Calculated properties

Ba3O21Ta2Ti6 (P63/mcm, #193) by r²SCAN -> energy of formation -3.19 eV/atom
CuFeO5Sc2 (Pmma, #51) by r2SCAN+U -> energy of formation -2.62 eV/atom